Computed values

AlCo₃WTi₂Ge₂ (space group #6) / PET-OMat-S (machine-learned potential) (remark: doubtful: the cell and its end members may not have kept one structure) / energy of mixing from Ti2WCo3Ge3 and Ti2WCo3Al3 in the Amm2 structure 17.18 meV/atom